Computed values

Compound  Space group  System  Theory  Remark  Result
β-trisilicon tetranitride  -  C_N–C_N pair, charge -1, spin 1/2, on the N site with 3 Si at a mean 1.73 Å and the N site with 3 Si at a mean 1.73 Å, about C3h symmetry, nucleus: N with 3 Si at 1.70 to 1.74 Å, 2.89 Å from the atom with the most spin, mean of 3 alike  DD-PBE0 on HSE06 geometries  this charge is never the stable one  isotropic ¹⁴N hyperfine coupling a -2.43 MHz; axial ¹⁴N hyperfine coupling b (A∥ = a + 2b) 0.35 MHz; quadrupole coupling eQVzz/h of ¹⁴N -2.19 MHz; net spin on the atom (in its Voronoi cell) 0.002 electrons
sinoite (disilicon dinitride oxide)  -  V_N, charge 0, spin 1/2, about C1 symmetry, nucleus: N with 3 Si at 1.71 to 1.72 Å, 4.67 Å from the atom with the most spin  HSE06  a lower, rearranged state exists; the state is in doubt  isotropic ¹⁴N hyperfine coupling a 13.0 MHz; axial ¹⁴N hyperfine coupling b (A∥ = a + 2b) 2.74 MHz; quadrupole coupling eQVzz/h of ¹⁴N -1.84 MHz; field-gradient asymmetry η 0.19; net spin on the atom (in its Voronoi cell) 0.051 electrons; net s spin on the atom (in its PAW sphere) 0.005 electrons
wurtzite GaN  P63mc  interstitial N, charge +1, spin 1, about Cs symmetry, nucleus: N with 4 Ga at 1.91 to 1.96 Å, 2.87 Å from the atom with the most spin, mean of 4 alike  DD-PBE0 on HSE06 geometries  -  isotropic ¹⁴N hyperfine coupling a 3.46 MHz; axial ¹⁴N hyperfine coupling b (A∥ = a + 2b) 0.92 MHz; quadrupole coupling eQVzz/h of ¹⁴N 0.48 MHz; net spin on the atom (in its Voronoi cell) 0.031 electrons
wurtzite aluminium nitride  -  Ge_N, charge +1, spin 1, about Cs symmetry, nucleus: N with 4 Al at 1.88 to 1.91 Å, 3.24 Å from the atom with the most spin  DD-PBE0 on HSE06 geometries  -  isotropic ¹⁴N hyperfine coupling a 4.42 MHz; axial ¹⁴N hyperfine coupling b (A∥ = a + 2b) 1.27 MHz; quadrupole coupling eQVzz/h of ¹⁴N 0.36 MHz; net spin on the atom (in its Voronoi cell) 0.050 electrons